Calculated properties

Calculations on gaseous Al(allyl) (name: (allyl)aluminium) with G0W0@ωB97X-D3(BJ)//ωB97X-D3(BJ) (remark: not checked against measurements) yield a binding energy of occupied level 8 (counted from the highest, with levels of like energy grouped) of 18.8 eV, a binding energy of occupied level 9 (counted from the highest, with levels of like energy grouped) of 21.8 eV and a binding energy of occupied level 10 (counted from the highest, with levels of like energy grouped) of 25.5 eV. With G0W0@ωB97X-D3(BJ)//ωB97X-D3(BJ), we obtain for gaseous InF3(NHMe2) (name: (dimethylamine)trifluoroindium) (remark: not checked against measurements) a binding energy of occupied level 8 (counted from the highest, with levels of like energy grouped) of 15.6 eV, a binding energy of occupied level 9 (counted from the highest, with levels of like energy grouped) of 16.9 eV, a binding energy of occupied level 10 (counted from the highest, with levels of like energy grouped) of 17.7 eV, a binding energy of occupied level 11 (counted from the highest, with levels of like energy grouped) of 18.7 eV, a binding energy of occupied level 12 (counted from the highest, with levels of like energy grouped) of 22.8 eV and a binding energy of occupied level 13 (counted from the highest, with levels of like energy grouped) of 24.6 eV. With G0W0@ωB97X-D3(BJ)//ωB97X-D3(BJ), we obtain for gaseous TeMe(SiH3) (name: methyl(silyl)tellurium) (remark: not checked against measurements) a binding energy of occupied level 8 (counted from the highest, with levels of like energy grouped) of 23.1 eV. With G0W0@ωB97X-D3(BJ)//ωB97X-D3(BJ), we obtain for gaseous SnMe3(OH) (name: hydroxotrimethyltin) (remark: not checked against measurements) a binding energy of occupied level 8 (counted from the highest, with levels of like energy grouped) of 16.4 eV, a binding energy of occupied level 9 (counted from the highest, with levels of like energy grouped) of 22.1 eV, a binding energy of occupied level 10 (counted from the highest, with levels of like energy grouped) of 22.6 eV and a binding energy of occupied level 11 (counted from the highest, with levels of like energy grouped) of 29.5 eV. Calculations on gaseous Al(tBu)Cl2 (name: (tert-butyl)dichloroaluminium) with G0W0@ωB97X-D3(BJ)//ωB97X-D3(BJ) (remark: not checked against measurements) yield a binding energy of occupied level 8 (counted from the highest, with levels of like energy grouped) of 14.1 eV, a binding energy of occupied level 9 (counted from the highest, with levels of like energy grouped) of 14.7 eV, a binding energy of occupied level 10 (counted from the highest, with levels of like energy grouped) of 15.4 eV, a binding energy of occupied level 11 (counted from the highest, with levels of like energy grouped) of 16.2 eV, a binding energy of occupied level 12 (counted from the highest, with levels of like energy grouped) of 18.4 eV and a binding energy of occupied level 13 (counted from the highest, with levels of like energy grouped) of 22.6 eV. With G0W0@ωB97X-D3(BJ)//ωB97X-D3(BJ), we obtain for gaseous In(OH)(Me-amd)2 (name: bis(N,N'-dimethylacetamidinato)(hydroxo)indium) (remark: not checked against measurements) a binding energy of occupied level 8 (counted from the highest, with levels of like energy grouped) of 13.5 eV, a binding energy of occupied level 9 (counted from the highest, with levels of like energy grouped) of 14.0 eV, a binding energy of occupied level 10 (counted from the highest, with levels of like energy grouped) of 14.1 eV, a binding energy of occupied level 11 (counted from the highest, with levels of like energy grouped) of 14.3 eV, a binding energy of occupied level 12 (counted from the highest, with levels of like energy grouped) of 14.7 eV and a binding energy of occupied level 13 (counted from the highest, with levels of like energy grouped) of 15.5 eV. Calculations on gaseous InMeBr2 (name: dibromo(methyl)indium) with G0W0@ωB97X-D3(BJ)//ωB97X-D3(BJ) (remark: not checked against measurements) yield a binding energy of occupied level 8 (counted from the highest, with levels of like energy grouped) of 23.3 eV, a binding energy of occupied level 9 (counted from the highest, with levels of like energy grouped) of 23.7 eV, a binding energy of occupied level 10 (counted from the highest, with levels of like energy grouped) of 25.6 eV, a binding energy of occupied level 11 (counted from the highest, with levels of like energy grouped) of 25.6 eV and a binding energy of occupied level 12 (counted from the highest, with levels of like energy grouped) of 25.6 eV. Calculations on gaseous InF2Br (name: bromodifluoroindium) with G0W0@ωB97X-D3(BJ)//ωB97X-D3(BJ) (remark: not checked against measurements) yield a binding energy of occupied level 8 (counted from the highest, with levels of like energy grouped) of 26.6 eV, a binding energy of occupied level 9 (counted from the highest, with levels of like energy grouped) of 26.7 eV, a binding energy of occupied level 10 (counted from the highest, with levels of like energy grouped) of 26.9 eV and a binding energy of occupied level 11 (counted from the highest, with levels of like energy grouped) of 35.4 eV. With G0W0@ωB97X-D3(BJ)//ωB97X-D3(BJ), we obtain for gaseous Si(O)Me2 (name: dimethyloxosilicon) (remark: not checked against measurements) a binding energy of occupied level 8 (counted from the highest, with levels of like energy grouped) of 23.1 eV, a binding energy of occupied level 9 (counted from the highest, with levels of like energy grouped) of 23.7 eV and a binding energy of occupied level 10 (counted from the highest, with levels of like energy grouped) of 28.0 eV. Calculations on gaseous SnF4(CO) (name: carbonyltetrafluorotin) with G0W0@ωB97X-D3(BJ)//ωB97X-D3(BJ) (remark: not checked against measurements) yield a binding energy of occupied level 8 (counted from the highest, with levels of like energy grouped) of 19.5 eV, a binding energy of occupied level 9 (counted from the highest, with levels of like energy grouped) of 21.1 eV, a binding energy of occupied level 10 (counted from the highest, with levels of like energy grouped) of 36.3 eV, a binding energy of occupied level 11 (counted from the highest, with levels of like energy grouped) of 37.2 eV and a binding energy of occupied level 12 (counted from the highest, with levels of like energy grouped) of 37.2 eV. With G0W0@ωB97X-D3(BJ)//ωB97X-D3(BJ), we obtain for gaseous Al(CF3) (name: (trifluoromethyl)aluminium) (remark: not checked against measurements) a binding energy of occupied level 8 (counted from the highest, with levels of like energy grouped) of 22.7 eV, a binding energy of occupied level 9 (counted from the highest, with levels of like energy grouped) of 37.3 eV and a binding energy of occupied level 10 (counted from the highest, with levels of like energy grouped) of 39.7 eV. Calculations on gaseous ZnPh2 (name: diphenylzinc) with G0W0@ωB97X-D3(BJ)//ωB97X-D3(BJ) (remark: not checked against measurements) yield a binding energy of occupied level 8 (counted from the highest, with levels of like energy grouped) of 14.3 eV, a binding energy of occupied level 9 (counted from the highest, with levels of like energy grouped) of 14.6 eV, a binding energy of occupied level 10 (counted from the highest, with levels of like energy grouped) of 15.1 eV, a binding energy of occupied level 11 (counted from the highest, with levels of like energy grouped) of 15.3 eV, a binding energy of occupied level 12 (counted from the highest, with levels of like energy grouped) of 16.4 eV and a binding energy of occupied level 13 (counted from the highest, with levels of like energy grouped) of 16.6 eV. Calculations on gaseous InMe3(SMe2) (name: (dimethyl sulfide)trimethylindium) with G0W0@ωB97X-D3(BJ)//ωB97X-D3(BJ) (remark: not checked against measurements) yield a binding energy of occupied level 8 (counted from the highest, with levels of like energy grouped) of 16.0 eV, a binding energy of occupied level 9 (counted from the highest, with levels of like energy grouped) of 20.3 eV, a binding energy of occupied level 10 (counted from the highest, with levels of like energy grouped) of 20.8 eV, a binding energy of occupied level 11 (counted from the highest, with levels of like energy grouped) of 21.2 eV, a binding energy of occupied level 12 (counted from the highest, with levels of like energy grouped) of 22.7 eV and a binding energy of occupied level 13 (counted from the highest, with levels of like energy grouped) of 22.9 eV. With G0W0@ωB97X-D3(BJ)//ωB97X-D3(BJ), we obtain for gaseous In(tBu)3 (name: tris(tert-butyl)indium) (remark: not checked against measurements) a binding energy of occupied level 8 (counted from the highest, with levels of like energy grouped) of 14.8 eV, a binding energy of occupied level 9 (counted from the highest, with levels of like energy grouped) of 15.2 eV, a binding energy of occupied level 10 (counted from the highest, with levels of like energy grouped) of 15.9 eV, a binding energy of occupied level 11 (counted from the highest, with levels of like energy grouped) of 17.6 eV, a binding energy of occupied level 12 (counted from the highest, with levels of like energy grouped) of 22.0 eV and a binding energy of occupied level 13 (counted from the highest, with levels of like energy grouped) of 22.0 eV. Calculations on gaseous Li(dmae) (name: (2-dimethylaminoethoxo)lithium) with G0W0@ωB97X-D3(BJ)//ωB97X-D3(BJ) (remark: not checked against measurements) yield a binding energy of occupied level 8 (counted from the highest, with levels of like energy grouped) of 14.6 eV, a binding energy of occupied level 9 (counted from the highest, with levels of like energy grouped) of 15.9 eV, a binding energy of occupied level 10 (counted from the highest, with levels of like energy grouped) of 16.5 eV, a binding energy of occupied level 11 (counted from the highest, with levels of like energy grouped) of 16.6 eV, a binding energy of occupied level 12 (counted from the highest, with levels of like energy grouped) of 18.6 eV and a binding energy of occupied level 13 (counted from the highest, with levels of like energy grouped) of 20.7 eV. Calculations on gaseous SbCl3(PMe3) (name: trichloro(trimethylphosphine)antimony) with G0W0@ωB97X-D3(BJ)//ωB97X-D3(BJ) (remark: not checked against measurements) yield a binding energy of occupied level 8 (counted from the highest, with levels of like energy grouped) of 14.8 eV, a binding energy of occupied level 9 (counted from the highest, with levels of like energy grouped) of 15.3 eV, a binding energy of occupied level 10 (counted from the highest, with levels of like energy grouped) of 16.0 eV, a binding energy of occupied level 11 (counted from the highest, with levels of like energy grouped) of 16.2 eV, a binding energy of occupied level 12 (counted from the highest, with levels of like energy grouped) of 17.4 eV and a binding energy of occupied level 13 (counted from the highest, with levels of like energy grouped) of 19.4 eV.